First-principles data

According to AM05, Ti4MoC4 [I4/m, tetragonal] (remark: doubtful: it includes the strain energy of another functional's geometry) has an energy of formation of -0.74 eV/atom.

At the r²SCAN+SOC level, Sc4ZnN3 [P6_3/mmc, hexagonal] shows a density of states within about 0.4 eV of the Fermi level of 0.362 states/eV per atom.

At the r2SCAN level, a neutral Ti antisite on the Nb site (Ti_Nb) in HfNbTi3C5 [R3m, rhombohedral] (40-atom cell, from the pure elements) shows a defect formation energy of -0.67 eV.

At the r2SCAN level, Ti5Mn4Co [P4/mmm, tetragonal] (remark: doubtful) shows a lattice constant a of 2.994 Å and a lattice constant c of 14.96 Å.

According to r2SCAN, Be substituting for Pd in PdIn [Pm-3m] (1 in 16) has a density of states within about 0.4 eV of the Fermi level of 0.311 states/eV per atom.

According to r²SCAN+SOC, the (100) facet of YNbN2 [Pnma, orthorhombic] (14.0 Å film) has a surface energy of 2.65 J/m2.

At the HSE12s level, a neutral Ca vacancy (site 1 of 3) in Ca5Ga3 [Fmmm] (32-atom cell) (remark: doubtful: the average over energy may be far from the value at the Fermi level itself, and can even change the other way) shows a density of states within about 0.4 eV of the Fermi level of 0.597 states/eV per atom.

At the MS1 level, Nb4AlSiC2 [P-6m2, hexagonal] shows a density of states within about 0.2 eV of the Fermi level of 0.315 states/eV per atom.

According to PBEsol+DMFT, substitutional Co on the vanadium site (Co_V) in rutile vanadium dioxide (25% Co) has a largest lasting moment of a d shell in the paramagnet of 0.811 μB and a largest instantaneous moment of a d shell of 1.606 μB.

According to MS1, the (10-10) facet of VAu3 [P6_3/mmc, hexagonal] (9.9 Å film) (remark: not the ground state) has a work function of 4.89 eV.

At the HSE06+D3 level, a two-dimensional structure of NbSe2Br2 [C2/m, monoclinic] (1 layer) shows a calculated band gap of 2.16 eV.

At the PBEsol level, Cr substituting for Cu in Cu [Fm-3m] (1 in 27) shows a substitution energy of 1.11 eV.